## N3 Ta2 V1 [R32]
PBEsol results
ΔEf: -1.32 eV/atom